Calculated properties

With transition-state theory on ωB97M-V//r²SCAN+rVV10, we obtain for the reaction O-H* + TiCl4 → O-TiCl3* + HCl on amorphous TiO₂ with 4.1 OH/nm² (cell footprint 1.46 nm², gas pressure set to 10 Pa) (remark: r2SCAN+rVV10 missed its lab check on sticking probabilities; a higher saddle may lie on the way; one patch of a glass that a learned potential made; the adsorbed molecule has a nearly broken bond) a log10 of the net turnover frequency in s⁻¹ at 150 °C, neglecting competing reactions of 4.3, a log10 of the net turnover frequency in s⁻¹ at 250 °C, neglecting competing reactions of 4.2, a log10 of the net turnover frequency in s⁻¹ at 350 °C, neglecting competing reactions of 4.2 and a log10 of the net turnover frequency in s⁻¹ at 450 °C, neglecting competing reactions of 4.2.
With transition-state theory on HSE06-D3(BJ)//r²SCAN+rVV10, we obtain for the reaction imidazole → N2C3H3* + H* (by N-H scission, opening one of the surface's Si-O bonds) on amorphous SiO₂ with 4.1 OH/nm² (cell footprint 1.45 nm², gas pressure set to 10 Pa) (remark: r2SCAN+rVV10 missed its lab check on sticking probabilities; one patch of a glass that a learned potential made; the product can fall back, so it assumes a further step that takes 1 s; the slab has a lower form; with estimated vibrations) a log10 of the net turnover frequency in s⁻¹ at 150 °C, neglecting competing reactions of -17.1, a log10 of the net turnover frequency in s⁻¹ at 250 °C, neglecting competing reactions of -13.5, a log10 of the net turnover frequency in s⁻¹ at 350 °C, neglecting competing reactions of -13.5 and a log10 of the net turnover frequency in s⁻¹ at 450 °C, neglecting competing reactions of -13.6.
Calculations on the reaction MoOF4 → MoOF3* + F* on amorphous Ta₂O₅ with 4.7 OH/nm² (cell footprint 1.27 nm², gas pressure set to 10 Pa) with transition-state theory on HSE06-D3(BJ)//r²SCAN+rVV10 (remark: r2SCAN+rVV10 missed its lab check on sticking probabilities; includes a surface proton's move; one patch of a glass that a learned potential made; the product can fall back, so it assumes a further step that takes 1 s; the slab has a lower form; with estimated vibrations) yield a log10 of the net turnover frequency in s⁻¹ at 150 °C, neglecting competing reactions of -7.5, a log10 of the net turnover frequency in s⁻¹ at 250 °C, neglecting competing reactions of -6.0, a log10 of the net turnover frequency in s⁻¹ at 350 °C, neglecting competing reactions of -5.2 and a log10 of the net turnover frequency in s⁻¹ at 450 °C, neglecting competing reactions of -6.1.
With transition-state theory on ωB97M-V//r²SCAN+rVV10, we obtain for the reaction O-H* + SiMe3(NHSiMe3) → O-SiMe3* + SiMe3(NH2) (SiMe3(NHSiMe3) = hexamethyldisilazane) on amorphous HfO₂ with 6.7 OH/nm² (cell footprint 1.19 nm², gas pressure set to 10 Pa) (remark: r2SCAN+rVV10 missed its lab check on sticking probabilities; a lower path may exist; one patch of a glass that a learned potential made) a log10 of the net turnover frequency in s⁻¹ at 150 °C, neglecting competing reactions of -2.9, a log10 of the net turnover frequency in s⁻¹ at 250 °C, neglecting competing reactions of -3.0, a log10 of the net turnover frequency in s⁻¹ at 350 °C, neglecting competing reactions of -3.1 and a log10 of the net turnover frequency in s⁻¹ at 450 °C, neglecting competing reactions of -3.1.
With transition-state theory on optB88-vdW//r²SCAN+rVV10, we obtain for the reaction O-H* + WCl5 → O-WCl4* + HCl at a full inhibitor layer of (dimethylamino)trimethylsilane (bound by SiMe3(NMe2) + H* → SiC3H9* + C2H7N; 2.7 per nm²), less one molecule per cell, on amorphous Al₂O₃ with 7.2 OH/nm² (cell footprint 1.11 nm², gas pressure set to 10 Pa) (remark: not checked against measurements; an unconfirmed saddle; one patch of a glass that a learned potential made; the slab has a lower form; with estimated vibrations) a log10 of the net turnover frequency in s⁻¹ at 250 °C, neglecting competing reactions of 4.1, a log10 of the net turnover frequency in s⁻¹ at 400 °C, neglecting competing reactions of 4.0 and a log10 of the net turnover frequency in s⁻¹ at 550 °C, neglecting competing reactions of 4.0.
With transition-state theory on r²SCAN+rVV10, we obtain for the reaction [CH3S]* + Hf(NMe2)4 → NMe2* + [CH3S]Hf(NMe2)3 (Hf(NMe2)4 = tetrakis(dimethylamido)hafnium) at a full inhibitor layer of methanethiol (bound by MeSH → CH3S* + ½ H2; 6.3 per nm²) on clean Ru(0001) (cell footprint 1.57 nm², gas pressure set to 10 Pa) (remark: not checked against measurements; with estimated vibrations) a log10 of the net turnover frequency in s⁻¹ at 150 °C, neglecting competing reactions of -23.0, a log10 of the net turnover frequency in s⁻¹ at 250 °C, neglecting competing reactions of -19.8 and a log10 of the net turnover frequency in s⁻¹ at 350 °C, neglecting competing reactions of -17.7.
With transition-state theory on rev-vdW-DF2//r²SCAN+rVV10, we obtain for the reaction SiH3(NSi2H6) → SiH2(NSi2H6)* + H* at a full inhibitor layer of aniline (bound by aniline → C6H6N* + ½ H2; 2.0 per nm²) on clean W(110) (cell footprint 1.48 nm², gas pressure set to 10 Pa) (remark: not checked against measurements; from a constrained structure, not a true saddle; other bonds change too; with estimated vibrations) a log10 of the net turnover frequency in s⁻¹ at 150 °C, neglecting competing reactions of 4.4, a log10 of the net turnover frequency in s⁻¹ at 250 °C, neglecting competing reactions of 4.3 and a log10 of the net turnover frequency in s⁻¹ at 350 °C, neglecting competing reactions of 4.3.
Calculations on the reaction Ru(PhEt)(Et-chd) → Ru(PhEt)* + Et-chd* (Ru(PhEt)(Et-chd) = (1-ethyl-1,4-cyclohexadiene)(ethylbenzene)ruthenium) at a full inhibitor layer of acetylacetone (enol) (bound by Hacac → C5H7O2* + ½ H2; 3.4 per nm²) on bare (100) face of TiN (cell footprint 1.78 nm², gas pressure set to 10 Pa) with transition-state theory on rev-vdW-DF2//r²SCAN+rVV10 (remark: not checked against measurements; a surface atom is drawn up, over an unknown barrier; from a constrained structure, not a true saddle; its electronic state is in doubt; the final products' energy is unknown; with estimated vibrations) yield a log10 of the net turnover frequency in s⁻¹ at 150 °C, neglecting competing reactions of -79.5, a log10 of the net turnover frequency in s⁻¹ at 250 °C, neglecting competing reactions of -64.6 and a log10 of the net turnover frequency in s⁻¹ at 350 °C, neglecting competing reactions of -54.4.
Calculations on the reaction Mo(PhEt)2 → Mo(PhEt)* + PhEt (Mo(PhEt)2 = bis(ethylbenzene)molybdenum) at a full inhibitor layer of acetic acid (bound by AcOH + NH2* → C2H3O2* + NH3; 4.3 per nm²), less one molecule per cell, on a-Si₃N₄ surface bearing 4.3 NH₂ groups and 4.3 NH groups per nm² (cell footprint 1.16 nm², gas pressure set to 10 Pa) with transition-state theory on HSE06-D3(BJ)//r²SCAN+rVV10 (remark: not checked against measurements; from a constrained structure, not a true saddle; its edge-sharing tetrahedra may be unusually reactive; one patch of a glass that a learned potential made; other bonds change too; the slab has a lower form; the true top may be higher; with estimated vibrations) yield a log10 of the net turnover frequency in s⁻¹ at 150 °C, neglecting competing reactions of -16.9, a log10 of the net turnover frequency in s⁻¹ at 250 °C, neglecting competing reactions of -14.4 and a log10 of the net turnover frequency in s⁻¹ at 350 °C, neglecting competing reactions of -12.6.
Calculations on the reaction O-H* + MoOCl4 → O-MoCl4(OH)* on amorphous WO₃ with an OH density of 4.1 nm⁻², as a model of native W oxide (cell footprint 1.46 nm², gas pressure set to 10 Pa) with transition-state theory on ωB97M-V//r²SCAN+rVV10 (remark: r2SCAN+rVV10 missed its lab check on sticking probabilities; one patch of a glass that a learned potential made; other bonds change too; the product can fall back, so it assumes a further step that takes 1 s; the saddle may be that of another motion; with estimated vibrations) yield a log10 of the net turnover frequency in s⁻¹ at 150 °C, neglecting competing reactions of -14.7, a log10 of the net turnover frequency in s⁻¹ at 250 °C, neglecting competing reactions of -14.6, a log10 of the net turnover frequency in s⁻¹ at 350 °C, neglecting competing reactions of -14.6 and a log10 of the net turnover frequency in s⁻¹ at 450 °C, neglecting competing reactions of -14.5.
Calculations on the reaction O-H* + Hf(NMe2)4 → O-Hf(NMe2)3* + HNMe2 (Hf(NMe2)4 = tetrakis(dimethylamido)hafnium) at a full inhibitor layer of (dimethylamino)trimethylsilane (bound by SiMe3(NMe2) + H* → SiC3H9* + C2H7N; 3.4 per nm²) on amorphous InGaZnO₄ with 6.9 OH/nm² (cell footprint 1.16 nm², gas pressure set to 10 Pa) with transition-state theory on rev-vdW-DF2//r²SCAN+rVV10 (remark: not checked against measurements; a surface atom is drawn up, over an unknown barrier; an unconfirmed saddle; one patch of a glass that a learned potential made; the slab has a lower form; with estimated vibrations) yield a log10 of the net turnover frequency in s⁻¹ at 150 °C, neglecting competing reactions of -31.1, a log10 of the net turnover frequency in s⁻¹ at 250 °C, neglecting competing reactions of -26.3 and a log10 of the net turnover frequency in s⁻¹ at 350 °C, neglecting competing reactions of -23.0.
With transition-state theory on r²SCAN+rVV10, we obtain for the reaction Ru(tmm)(CO)3 → C7H5O3Ru* + H* (by C-H scission; Ru(tmm)(CO)3 = tricarbonyl(trimethylenemethane)ruthenium) at a full inhibitor layer of butanethiol (bound by BuSH → C4H9S* + ½ H2; 5.4 per nm²) on clean Pt(111) (cell footprint 1.67 nm², gas pressure set to 10 Pa) (remark: not checked against measurements; a surface atom is drawn up, over an unknown barrier; from a constrained structure, not a true saddle; the final products' energy is unknown; with estimated vibrations) a log10 of the net turnover frequency in s⁻¹ at 150 °C, neglecting competing reactions of -47.5, a log10 of the net turnover frequency in s⁻¹ at 250 °C, neglecting competing reactions of -38.8 and a log10 of the net turnover frequency in s⁻¹ at 350 °C, neglecting competing reactions of -32.9.